Calculated properties

monoclinic TiSi2O6 [C2], point defect N_O (site 3 of 3), 1 in 24 by SevenNet-0+D3(BJ) (machine-learned potential) => substitution energy E_sub 5.0 eV